Formula	Space group	System	Functional	Remark	Result
IrNi3SiGe	P-6m2	-	GGA-PBEsol	-	density of states within about 0.2 eV of the Fermi level 0.594 states/eV per atom
monoclinic N4 Sc2 Sn1 Zn1	Pm	-	PET-OMAD-S (machine-learned potential)	without LO-TO splitting	highest zone-center phonon 657 cm⁻¹
tetragonal Ag1 Ba1 Pb6	P4/mmm	-	PET-MAD-S 1.6 (machine-learned potential)	-	bulk modulus 39 GPa
rhombohedral As1 F6 In1	R-3	-	HSE06	-	calculated smallest direct gap 5.190 eV; hole mass (harmonic mean over directions) 3.761 m_e
Sb2Se2Te	R-3m	+2% uniaxial strain along [0001]	r2SCAN+D3(BJ)	-	calculated smallest direct gap 0.692 eV
rhombohedral ordered Mg$_{0.2}$Hg$_{0.4}$Zn$_{0.4}$Te	R3m	R3m configuration, 21% heteroatomic pairs	r²SCAN	-	formation energy -0.5 eV per atom
hexagonal cobalt monoboride	P-6m2	lattice parameters set to RuB values	PBEsol+SOC	-	magnetic moment 0.2 μB per atom
tetragonal Sr3 Zn1	P4/mmm	(001) in-plane biaxial strain of +2%	r²SCAN	-	lattice constant a 4.082 Å; lattice constant c 10.25 Å; density 3.191 g/cm³; mean distance to the nearest neighbour 3.584 Å; shortest distance from Zn to its first shell of neighbours 3.417 Å; longest distance from Zn to its first shell of neighbours 3.417 Å
tetragonal Au3 Ca4 Sb1	I4/mmm	-	HSE06	-	density of states within about 0.2 eV of the Fermi level 0.412 states/eV per atom; shear modulus (Hill average) 24.48 GPa; Young's modulus (Hill average) 62.72 GPa; elastic constant C11 76.07 GPa; elastic constant C12 40.41 GPa; elastic constant C13 29.80 GPa
triclinic C$_{10}$H$_{10}$Cl$_2$HgN$_6$O$_2$	P-1	pressure: 0.5 GPa	LDA	-	calculated smallest direct gap 2.229 eV
MnCoGe	P63/mmc	-2.25% uniaxial strain along [11-20]	HSE06	doubtful	energy relative to the unstrained cell 4.081 meV/atom; uniaxial stress, positive in tension -4.644 GPa
tetragonal Ni2 Si2 U1	P4/nmm	-	GGA-PBEsol	not the ground state	density of states within about 0.2 eV of the Fermi level 1.781 states/eV per atom; spin polarisation near the Fermi level 72.26 %; largest spin moment on one atom 1.397 μB
rhombohedral F12 Mn1 Sn1 Tl4	R-3m	pressure: 6 GPa	LAK	-	electron effective mass 3.99 electron masses
Pt5CoCu4Bi2	Cm	-	LDA	doubtful: it includes the strain energy of another functional's geometry	formation energy 0.1 eV per atom
tetragonal Al3 Cr4 Hf1	P4/mmm	-	HSE06	doubtful: it relaxed to a cell whose proportions differ from the given one's by over 8%	volume 16 Å³ per atom
tetragonal At2 Zn1	I-42d	-	LDA	doubtful: it relaxed to a cell whose proportions differ from the given one's by over 8%	volume 37 Å³ per atom
cubic sodium hexafluorotantalate	Fm-3m	-	GGA-PBEsol	-	volume 19 Å³ per atom
tetragonal Co5 Ni4	I4/mmm	-	GGA-PBEsol	-	magnetic moment 1.2 μB per atom
Cs2NaGaBr6	Fm-3m	-	WC	-	electron effective mass 0.31 electron masses
U2PdC2	I4/mmm	-	LDA	-	volume 15 Å³ per atom
KAgO2	Pmmm	-3% biaxial strain in the (001) plane, other dimensions held	SCAN	doubtful	hole mass (harmonic mean over directions) 1.621 m_e
orthorhombic As4 Hf1 Nb1 Ti4 Zr2	Amm2	-	optB88-vdW	-	density of states within about 0.4 eV of the Fermi level 0.649 states/eV per atom
C15 ZrMo$_2$	-	-	r²SCAN	-	density of states within about 0.2 eV of the Fermi level 0.518 states/eV per atom
VFeCoNi	Pmmm	-	r²SCAN	doubtful	density of states within about 0.2 eV of the Fermi level 0.438 states/eV per atom; mean Fermi velocity 3.473 10⁵ m/s; spin polarisation near the Fermi level -87.95 %; shear modulus (Hill average) 110.6 GPa; Young's modulus (Hill average) 276.2 GPa; largest spin moment on one atom 2.531 μB